Simulation summary

We ran r2SCAN+rVV10 on single Ir atom on freestanding monolayer h-BN with one B vacancy (where it lands, in a periodic sheet of 71 atoms) and found that its HOMO energy relative to the vacuum level on the atom's side is -4.97 eV and its E_LUMO − E_vac (atom side) is -2.63 eV.